Computed values

La3Zn2Al4 [C2/m] / DFT (r2SCAN) / magnetisation: 0.039 T / spin polarisation at Fermi level: 2 %
C₁₄H₂₀MnN₂O₁₀ [P-1, #2] / r2SCAN+rVV10 / magnetisation: 0.14 T